Formula; Space group; Method; Lowest zone-center optical phonon frequency (negative if imaginary) [1/cm]
Sc6BN7; C2/m; DFT-PBEsol; -606.7
B20 FeSi; -; DFT-PBE; 207.2